Within HSE06 hybrid DFT, a trivalent silicon defect bonded to three oxygen atoms near the interface of SiO₂ on the polar faces of 4H-SiC (4.6 Å into the amorphous SiO2 from interface 1, the Si face, (0001), of 4H-SiC against SiO2, total charge 0, reaction: Si• + HF → Si-F + H) (remark: one path at one site in one model; the released atom ends up bonded, not free; an end point may not be fully relaxed; not checked against measurements) is found to have a final-state energy relative to the isolated neutral dangling bond and gas-phase HF of -3.21 eV and a reaction energy from isolated reactants to isolated products of -0.95 eV.